First-principles data

| crystal | space group | case | functional | remark | result |
|---|---|---|---|---|---|
| Li₂O(001) surface | P4₂/mnm | 9.2 Å slab | rigid-ion Morse (force field) | - | surface energy per unit area 1.03 J/m² |
| LaPt₃Sn | P2 | Al atom occupying a Sn lattice site (Al_{Sn}), 1-in-6 replacement | HSE06 | doubtful: it includes the strain energy of another functional's geometry | substitution energy E_sub -0.69 eV |
| CeNiAlSi3 | Cmcm | - | PET-OMat-S (machine-learned potential) | doubtful: it relaxed to a cell whose proportions differ from the given one's by over 8% | volume per atom 16.3 Å³/atom |
| Ti₂RuCoSi₂(100) surface | Pmn2₁ | 3.8 Å slab | r2SCAN | - | surface energy per unit area 2.40 J/m² |